Simulation summary

| compound | space group | theory | remark | result | observed |
|---|---|---|---|---|---|
| Al3CrS6 | R3 | r2SCAN | - | largest atomic magnetic moment 2.71 Bohr magnetons; saturation magnetic polarisation Js 0.00 T; energy of the lowest non-ferromagnetic order relative to the ferromagnetic state -10 meV per magnetic atom | - |
| GdAu3O6 | R-3 | r2SCAN | the magnetic order is undecided | largest atomic magnetic moment 6.88 Bohr magnetons; saturation magnetic polarisation Js 0.62 T; energy of the lowest non-ferromagnetic order relative to the ferromagnetic state 0.0 meV per magnetic atom | - |
| TlNi2O4 | Fd-3m | r2SCAN | the magnetic order is undecided | largest atomic magnetic moment 1.60 Bohr magnetons; saturation magnetic polarisation Js 0.00 T; magnitude of the spin polarization at the Fermi level 0.00 %; energy of the lowest non-ferromagnetic order relative to the ferromagnetic state -1 meV per magnetic atom | - |
| R-phase BiFeO3 | - | r²SCAN+U | - | largest atomic magnetic moment 3.90 Bohr magnetons; saturation magnetic polarisation Js 0.00 T; energy of the lowest non-ferromagnetic order relative to the ferromagnetic state -210 meV per magnetic atom | ordered moment = 3.75 μB (R3c, for Fe); BiFeO3 (R3c): saturation magnetisation = 0.0013 T (298 K, approximate, epitaxial film of an antiferromagnet) |
| Ba2MoO4 | Immm | r²SCAN+U | the magnetic order is undecided | largest atomic magnetic moment 1.08 Bohr magnetons; saturation magnetic polarisation Js 0.00 T; magnitude of the spin polarization at the Fermi level 0.00 % | - |
| Be2Mn3O8 | R-3m | r²SCAN+U | - | largest atomic magnetic moment 2.57 Bohr magnetons; saturation magnetic polarisation Js 0.00 T; energy of the lowest non-ferromagnetic order relative to the ferromagnetic state -6 meV per magnetic atom | - |
| V7Si2N10 | P63/mmc | r2SCAN | the magnetic order is undecided | largest atomic magnetic moment 0.19 Bohr magnetons; saturation magnetic polarisation Js 0.04 T; magnitude of the spin polarization at the Fermi level 53 % | - |
| CmFeB | P4/nmm | r2SCAN | the magnetic order is undecided | largest atomic magnetic moment 6.85 Bohr magnetons; saturation magnetic polarisation Js 1.41 T; magnitude of the spin polarization at the Fermi level 10 %; energy of the lowest non-ferromagnetic order relative to the ferromagnetic state 2 meV per magnetic atom | - |